Relaxed structures from a DFT study of interstitial Al at the C core of the 90° Shockley partial in SiC (F-43m)

They can include metastable forms and reference structures, such as a clean host or a free molecule. Learned potentials proposed many of the starting structures, and made any amorphous part.

The defect in the perfect supercell (AlC288Si288, charge +2, net moment 1 μB), relaxed in r2SCAN:
577
Lattice="16.0065 -15.0911 0 16.0065 15.0911 0 0 0 12.3218" pbc="T T T"
Si 16.014 -15.081 0
C 16.007 -13.201 0
Si 17.785 -12.573 -0.001
C 12.448 -10.687 0
C 17.783 -10.689 -0.001
Si 14.226 -10.058 0
C 8.893 -8.173 0.001
C 14.226 -8.174 -0.001
Si 10.672 -7.544 0
C 10.671 -5.659 0
Si 7.119 -5.03 0
Si 12.449 -5.032 -0.001
C 7.115 -3.144 0
C 12.45 -3.145 -0.001
Si 3.565 -2.513 0
Si 8.895 -2.518 -0.001
C 3.557 -0.629 0
C 8.893 -0.63 -0.001
C 19.562 -0.629 -0.001
C 30.238 -0.617 0.001
Si 5.337 -0.003 -0.001
Si 21.337 0.005 -0.001
Si 26.672 0.016 -0.001
C 5.332 1.884 -0.001
C 21.342 1.888 0
C 26.676 1.892 0.001
Si 17.788 2.511 -0.001
Si 23.118 2.521 0
Si 28.455 2.523 0
C 17.789 4.399 -0.001
C 23.121 4.404 0.001
Si 19.57 5.029 0
Si 24.899 5.034 0.001
C 19.569 6.916 0
Si 21.35 7.547 0.001
C 21.345 9.432 0.001
Si 17.803 10.065 0.001
C 17.787 11.948 0.001
Si 15.118 -12.57 1.541
C 15.116 -10.688 1.54
C 20.448 -10.69 1.539
Si 11.56 -10.057 1.541
Si 16.893 -10.059 1.539
C 11.56 -8.173 1.54
C 16.892 -8.174 1.539
C 22.223 -8.175 1.537
Si 23.984 -7.553 1.537
Si 8.007 -7.544 1.541
Si 13.337 -7.545 1.54
Si 18.666 -7.546 1.538
C 8.005 -5.658 1.54
C 13.338 -5.659 1.539
C 18.669 -5.659 1.538
C 23.961 -5.659 1.538
Si 9.784 -5.031 1.54
Si 15.114 -5.032 1.539
Si 20.438 -5.027 1.538
Si 25.625 -4.916 1.539
C 4.448 -3.144 1.541
C 9.783 -3.144 1.54
C 15.117 -3.145 1.539
C 20.448 -3.143 1.539
C 25.772 -3.099 1.542
Si 6.229 -2.516 1.54
Si 11.561 -2.52 1.539
Si 16.893 -2.517 1.539
Si 22.218 -2.506 1.54
Si 27.566 -2.488 1.543
C 0.889 -0.627 1.541
C 6.225 -0.629 1.54
C 11.561 -0.63 1.539
C 16.896 -0.631 1.539
C 22.229 -0.625 1.54
C 27.564 -0.621 1.542
Si 2.672 0.002 1.541
Si 8.004 -0.006 1.539
Si 13.34 -0.009 1.539
Si 18.673 -0.001 1.54
Si 24.002 0.013 1.542
Si 29.349 0.014 1.542
C 2.666 1.887 1.54
C 8.002 1.886 1.538
C 13.341 1.883 1.539
C 18.675 1.886 1.54
C 24.008 1.892 1.541
C 29.344 1.891 1.541
Si 4.444 2.513 1.539
Si 9.781 2.498 1.538
Si 15.124 2.5 1.539
Si 20.454 2.516 1.541
Si 25.786 2.523 1.542
C 9.779 4.404 1.538
C 15.123 4.395 1.54
C 20.454 4.402 1.541
C 25.788 4.405 1.541
Si 6.214 5.023 1.538
Si 11.564 4.975 1.538
Si 16.909 5.021 1.54
Si 22.234 5.033 1.541
C 11.563 6.913 1.539
C 16.905 6.914 1.541
C 22.234 6.918 1.541
Si 13.507 7.426 1.541
Si 18.691 7.544 1.541
Al 11.56 8.803 1.54
C 13.343 9.431 1.542
C 18.678 9.431 1.542
Si 15.17 10.076 1.542
Si 20.463 10.062 1.541
C 15.114 11.949 1.542
Si 16.911 12.583 1.542
Si 16.014 -15.08 3.083
C 16.007 -13.201 3.081
Si 17.785 -12.573 3.081
C 12.448 -10.687 3.081
C 17.783 -10.689 3.08
Si 14.227 -10.058 3.081
Si 19.557 -10.062 3.08
C 8.893 -8.173 3.081
C 14.226 -8.174 3.08
C 19.558 -8.175 3.079
Si 10.672 -7.544 3.08
Si 16.002 -7.545 3.079
Si 21.326 -7.546 3.081
C 10.671 -5.659 3.08
C 16.004 -5.66 3.079
C 21.328 -5.66 3.081
Si 7.119 -5.03 3.081
Si 12.449 -5.032 3.08
Si 17.778 -5.03 3.079
Si 23.081 -5.018 3.096
C 7.115 -3.144 3.08
C 12.45 -3.145 3.079
C 17.783 -3.145 3.079
C 23.113 -3.139 3.082
C 28.462 -3.097 3.093
Si 3.565 -2.513 3.082
Si 8.895 -2.518 3.08
Si 14.227 -2.519 3.079
Si 19.556 -2.513 3.08
Si 24.874 -2.482 3.098
C 3.557 -0.629 3.081
C 8.893 -0.629 3.079
C 14.229 -0.631 3.079
C 19.562 -0.628 3.08
C 24.894 -0.615 3.085
C 30.238 -0.616 3.083
Si 5.337 -0.003 3.08
Si 10.672 -0.008 3.079
Si 16.007 -0.006 3.08
Si 21.337 0.005 3.081
Si 26.672 0.016 3.085
C 5.333 1.884 3.079
C 10.672 1.885 3.079
C 16.009 1.882 3.08
C 21.342 1.888 3.081
C 26.676 1.892 3.082
Si 7.108 2.504 3.08
Si 12.451 2.497 3.08
Si 17.788 2.511 3.08
Si 23.118 2.521 3.082
Si 28.455 2.523 3.082
C 7.104 4.394 3.079
C 12.453 4.403 3.081
C 17.789 4.4 3.081
C 23.121 4.404 3.081
Si 8.873 4.996 3.085
Si 14.246 4.995 3.09
Si 19.57 5.029 3.081
Si 24.899 5.035 3.081
C 8.852 6.896 3.088
C 14.262 6.894 3.11
C 19.569 6.916 3.082
Si 16.047 7.542 3.092
Si 21.35 7.547 3.081
C 10.67 9.434 3.085
C 16.009 9.429 3.084
C 21.345 9.433 3.081
Si 17.803 10.065 3.083
C 17.788 11.948 3.082
Si 14.253 12.607 3.089
Si 10.586 7.435 3.218
Si 12.526 10.18 3.223
Si 15.118 -12.571 4.622
C 15.116 -10.688 4.621
C 20.449 -10.69 4.62
Si 11.559 -10.057 4.621
Si 16.893 -10.059 4.62
C 11.56 -8.173 4.621
C 16.892 -8.174 4.62
C 22.218 -8.175 4.622
Si 8.007 -7.544 4.621
Si 13.337 -7.545 4.62
Si 18.666 -7.545 4.62
Si 23.978 -7.549 4.641
C 8.005 -5.658 4.621
C 13.338 -5.659 4.62
C 18.668 -5.66 4.62
C 24.006 -5.66 4.615
Si 9.784 -5.031 4.62
Si 15.114 -5.032 4.62
Si 20.438 -5.027 4.623
C 4.449 -3.144 4.621
C 9.783 -3.144 4.62
C 15.117 -3.145 4.619
C 20.448 -3.143 4.62
C 25.787 -3.139 4.618
Si 6.229 -2.516 4.621
Si 11.561 -2.519 4.62
Si 16.893 -2.517 4.62
Si 22.218 -2.506 4.625
Si 27.56 -2.483 4.645
C 0.891 -0.626 4.622
C 6.225 -0.629 4.62
C 11.561 -0.63 4.619
C 16.896 -0.631 4.62
C 22.228 -0.625 4.622
C 27.563 -0.615 4.626
Si 2.672 0.002 4.622
Si 8.004 -0.005 4.62
Si 13.34 -0.009 4.619
Si 18.673 -0.001 4.62
Si 24.002 0.013 4.627
Si 29.347 0.013 4.626
C 2.667 1.887 4.621
C 8.002 1.885 4.619
C 13.341 1.884 4.619
C 18.675 1.886 4.62
C 24.008 1.892 4.623
C 29.344 1.891 4.622
Si 4.444 2.513 4.621
Si 9.78 2.501 4.622
Si 15.124 2.501 4.623
Si 20.454 2.516 4.621
Si 25.786 2.523 4.623
C 9.781 4.397 4.62
C 15.126 4.392 4.626
C 20.455 4.402 4.621
C 25.788 4.405 4.622
Si 6.215 5.024 4.622
Si 11.564 4.994 4.635
Si 16.909 5.022 4.624
Si 22.234 5.033 4.622
C 16.909 6.913 4.628
C 22.234 6.918 4.622
Si 13.356 7.535 4.637
Si 18.691 7.545 4.625
C 18.679 9.431 4.622
Si 15.155 10.07 4.638
Si 20.462 10.062 4.622
C 15.122 11.95 4.625
Si 16.909 12.583 4.625
Si 25.762 -5.011 4.659
C 11.572 6.896 4.654
C 13.365 9.429 4.657
C 16.006 -13.203 6.161
Si 17.784 -12.574 6.161
C 12.448 -10.687 6.162
C 17.782 -10.689 6.16
Si 14.226 -10.058 6.161
Si 19.557 -10.062 6.16
C 8.893 -8.172 6.161
C 14.226 -8.174 6.16
C 19.557 -8.175 6.16
Si 10.672 -7.544 6.161
Si 16.002 -7.545 6.16
Si 21.326 -7.545 6.163
C 10.671 -5.659 6.161
C 16.004 -5.66 6.16
C 21.337 -5.659 6.159
Si 7.119 -5.03 6.161
Si 12.449 -5.032 6.16
Si 17.778 -5.03 6.16
Si 23.105 -5.023 6.166
C 7.116 -3.144 6.161
C 12.45 -3.145 6.16
C 17.783 -3.145 6.16
C 23.117 -3.141 6.161
C 28.457 -3.139 6.165
Si 3.564 -2.513 6.162
Si 8.895 -2.518 6.16
Si 14.227 -2.519 6.159
Si 19.556 -2.513 6.161
Si 24.886 -2.502 6.168
C 3.558 -0.628 6.161
C 8.893 -0.63 6.16
C 14.229 -0.632 6.159
C 19.562 -0.628 6.161
C 24.897 -0.624 6.162
C 30.235 -0.626 6.163
Si 0.003 0.006 6.163
Si 5.337 -0.001 6.161
Si 10.672 -0.008 6.16
Si 16.007 -0.006 6.16
Si 21.337 0.005 6.162
Si 26.672 0.016 6.167
C 5.335 1.887 6.16
C 10.672 1.883 6.16
C 16.01 1.881 6.161
C 21.341 1.888 6.162
C 26.675 1.893 6.163
Si 7.111 2.51 6.16
Si 12.452 2.5 6.162
Si 17.788 2.511 6.161
Si 23.118 2.521 6.163
Si 28.455 2.522 6.163
C 7.112 4.401 6.159
C 12.456 4.391 6.165
C 17.79 4.399 6.162
C 23.121 4.404 6.162
Si 8.885 5.022 6.163
Si 14.236 5.019 6.164
Si 19.57 5.029 6.162
Si 24.899 5.035 6.162
C 8.889 6.915 6.161
C 14.235 6.913 6.163
C 19.57 6.916 6.163
Si 10.66 7.542 6.186
Si 16.021 7.543 6.165
Si 21.35 7.547 6.162
C 10.675 9.43 6.16
C 16.02 9.43 6.168
C 21.346 9.433 6.161
Si 12.45 10.074 6.187
Si 17.802 10.064 6.165
C 17.789 11.948 6.163
Si 14.234 12.587 6.167
Si 15.117 -12.572 7.702
C 15.115 -10.689 7.701
C 20.45 -10.69 7.7
Si 11.559 -10.057 7.702
Si 16.892 -10.06 7.7
C 11.56 -8.173 7.701
C 16.892 -8.175 7.7
C 22.225 -8.174 7.699
Si 8.007 -7.544 7.702
Si 13.337 -7.545 7.701
Si 18.665 -7.545 7.699
Si 23.996 -7.547 7.699
C 8.005 -5.658 7.701
C 13.337 -5.66 7.7
C 18.671 -5.659 7.699
C 24.007 -5.658 7.699
Si 9.784 -5.031 7.701
Si 15.114 -5.032 7.7
Si 20.443 -5.027 7.699
Si 25.777 -5.022 7.7
C 4.449 -3.143 7.702
C 9.783 -3.144 7.7
C 15.116 -3.145 7.7
C 20.449 -3.143 7.7
C 25.786 -3.141 7.702
Si 6.229 -2.515 7.701
Si 11.561 -2.519 7.7
Si 16.892 -2.518 7.7
Si 22.221 -2.509 7.701
Si 27.563 -2.501 7.703
C 0.89 -0.628 7.702
C 6.226 -0.629 7.701
C 11.561 -0.631 7.7
C 16.896 -0.631 7.7
C 22.229 -0.626 7.701
C 27.564 -0.623 7.703
Si 2.671 0.002 7.701
Si 8.004 -0.004 7.7
Si 13.341 -0.01 7.7
Si 18.672 -0.001 7.7
Si 24.003 0.008 7.702
Si 29.346 0.008 7.702
C 2.667 1.887 7.701
C 8.003 1.886 7.7
C 13.343 1.879 7.699
C 18.676 1.885 7.701
C 24.008 1.889 7.702
C 29.344 1.889 7.702
Si 4.444 2.514 7.7
Si 9.781 2.506 7.699
Si 15.122 2.505 7.7
Si 20.453 2.516 7.702
Si 25.785 2.524 7.702
C 9.783 4.399 7.699
C 15.123 4.397 7.7
C 20.455 4.402 7.702
C 25.787 4.405 7.702
Si 6.218 5.027 7.699
Si 11.561 5.016 7.699
Si 16.905 5.024 7.701
Si 22.234 5.033 7.702
C 11.565 6.912 7.7
C 16.902 6.914 7.702
C 22.235 6.918 7.702
Si 13.346 7.54 7.701
Si 18.686 7.545 7.702
C 13.345 9.429 7.702
C 18.683 9.431 7.702
Si 15.131 10.065 7.702
Si 20.463 10.062 7.702
C 15.12 11.948 7.703
Si 16.904 12.58 7.702
C 16.006 -13.204 9.242
Si 17.784 -12.575 9.241
C 12.448 -10.687 9.242
C 17.782 -10.69 9.24
Si 14.226 -10.058 9.241
Si 19.557 -10.062 9.239
C 8.893 -8.173 9.242
C 14.226 -8.174 9.241
C 19.556 -8.175 9.238
Si 10.672 -7.544 9.242
Si 16.002 -7.545 9.24
Si 21.326 -7.545 9.235
C 10.671 -5.659 9.241
C 16.003 -5.66 9.24
C 21.337 -5.659 9.239
Si 7.119 -5.03 9.242
Si 12.449 -5.032 9.241
Si 17.777 -5.03 9.239
Si 23.104 -5.023 9.233
C 7.116 -3.144 9.241
C 12.45 -3.145 9.24
C 17.783 -3.145 9.24
C 23.116 -3.142 9.241
C 28.456 -3.139 9.24
Si 3.564 -2.513 9.241
Si 8.895 -2.518 9.241
Si 14.227 -2.52 9.24
Si 19.556 -2.513 9.239
Si 24.886 -2.503 9.236
C 3.558 -0.628 9.241
C 8.893 -0.63 9.24
C 14.229 -0.632 9.24
C 19.562 -0.628 9.241
C 24.897 -0.625 9.243
C 30.234 -0.626 9.242
Si 0.003 0.005 9.241
Si 5.337 -0.001 9.241
Si 10.671 -0.008 9.239
Si 16.007 -0.007 9.239
Si 21.336 0.005 9.241
Si 26.672 0.015 9.239
C 5.335 1.886 9.24
C 10.672 1.882 9.239
C 16.01 1.881 9.239
C 21.341 1.888 9.242
C 26.675 1.893 9.242
Si 7.111 2.51 9.239
Si 12.452 2.499 9.236
Si 17.788 2.511 9.24
Si 23.118 2.521 9.241
Si 28.455 2.522 9.241
C 7.111 4.401 9.239
C 12.456 4.39 9.234
C 17.79 4.399 9.24
C 23.121 4.404 9.242
Si 8.885 5.021 9.235
Si 14.235 5.017 9.236
Si 19.57 5.029 9.241
Si 24.899 5.035 9.242
C 8.888 6.915 9.236
C 14.234 6.912 9.239
C 19.57 6.916 9.241
Si 10.659 7.541 9.214
Si 16.021 7.543 9.238
Si 21.35 7.547 9.242
C 10.674 9.429 9.242
C 16.019 9.43 9.237
C 21.346 9.432 9.242
Si 12.45 10.073 9.216
Si 17.801 10.064 9.239
C 17.789 11.948 9.242
Si 14.234 12.586 9.238
Si 25.761 -5.012 10.742
C 11.571 6.894 10.745
C 13.363 9.428 10.747
Si 15.117 -12.571 10.781
C 15.115 -10.688 10.781
C 20.448 -10.69 10.78
Si 11.559 -10.057 10.782
Si 16.892 -10.06 10.78
C 11.56 -8.173 10.782
C 16.892 -8.175 10.78
C 22.217 -8.176 10.776
Si 8.007 -7.544 10.782
Si 13.337 -7.545 10.781
Si 18.666 -7.546 10.779
Si 23.977 -7.55 10.756
C 8.005 -5.658 10.782
C 13.338 -5.66 10.781
C 18.668 -5.66 10.778
C 24.005 -5.66 10.783
Si 9.784 -5.031 10.781
Si 15.114 -5.032 10.78
Si 20.437 -5.028 10.775
C 4.448 -3.144 10.782
C 9.783 -3.144 10.781
C 15.116 -3.145 10.78
C 20.448 -3.143 10.779
C 25.787 -3.14 10.786
Si 6.229 -2.516 10.781
Si 11.561 -2.52 10.78
Si 16.893 -2.517 10.78
Si 22.218 -2.507 10.776
Si 27.559 -2.484 10.761
C 0.89 -0.627 10.782
C 6.225 -0.629 10.781
C 11.561 -0.631 10.78
C 16.896 -0.631 10.78
C 22.228 -0.625 10.781
C 27.563 -0.616 10.78
Si 2.672 0.002 10.781
Si 8.004 -0.006 10.78
Si 13.34 -0.009 10.78
Si 18.673 -0.001 10.781
Si 24.002 0.013 10.778
Si 29.347 0.012 10.779
C 2.667 1.887 10.781
C 8.002 1.884 10.78
C 13.341 1.882 10.78
C 18.675 1.885 10.781
C 24.008 1.892 10.782
C 29.344 1.891 10.782
Si 4.444 2.513 10.78
Si 9.78 2.5 10.777
Si 15.124 2.5 10.777
Si 20.453 2.516 10.782
Si 25.786 2.523 10.782
C 9.78 4.396 10.777
C 15.125 4.391 10.774
C 20.455 4.402 10.782
C 25.788 4.405 10.783
Si 6.214 5.024 10.775
Si 11.564 4.992 10.763
Si 16.908 5.022 10.779
Si 22.234 5.033 10.782
C 16.908 6.913 10.776
C 22.234 6.918 10.782
Si 13.355 7.533 10.765
Si 18.691 7.544 10.779
C 18.678 9.431 10.782
Si 15.153 10.069 10.767
Si 20.462 10.062 10.782
C 15.122 11.95 10.781
Si 16.908 12.583 10.78
Si 10.584 7.434 12.18
Si 12.524 10.179 12.182
Si 19.557 -10.062 12.32
C 19.558 -8.175 12.32
Si 16.002 -7.545 12.321
Si 21.325 -7.546 12.316
C 16.004 -5.66 12.32
C 21.327 -5.66 12.316
Si 17.778 -5.03 12.32
Si 23.081 -5.018 12.303
C 17.783 -3.145 12.32
C 23.113 -3.139 12.319
C 28.462 -3.098 12.313
Si 14.227 -2.519 12.321
Si 19.556 -2.513 12.32
Si 24.874 -2.483 12.306
C 14.229 -0.631 12.321
C 24.894 -0.615 12.32
Si 10.671 -0.009 12.32
Si 16.007 -0.006 12.32
C 10.671 1.884 12.319
C 16.009 1.882 12.32
Si 7.108 2.504 12.319
Si 12.451 2.496 12.319
C 7.104 4.394 12.319
C 12.453 4.401 12.317
Si 8.872 4.996 12.312
Si 14.246 4.994 12.31
C 8.85 6.896 12.308
C 14.261 6.893 12.293
Si 16.046 7.541 12.312
C 10.668 9.433 12.317
C 16.007 9.428 12.321
Si 14.254 12.607 12.317
